At the DD-RSH-CAM level, an Ag dopant on a Cd site (Ag_Cd) in Mg3CdTe4 [P-43m] (an ordered alloy) (remark: a charge may not be stable; a lower state may be missing; this method missed its lab check on levels) shows an emission linewidth at 300 K for electron capture by the 0 charge state of 0.29 eV.
According to r2SCAN+rVV10, the removal of one surface atom as Ag(g) on initially clean Ag(111) after adsorption of 27.8 F atoms per nm² (0.86 nm² cell) (remark: not checked against measurements; a rebuilt layer, which a real surface needn't reach; an upper bound) has an E_rem, lowest value among the sites found, any ligands sourced from the surface of 3.28 eV.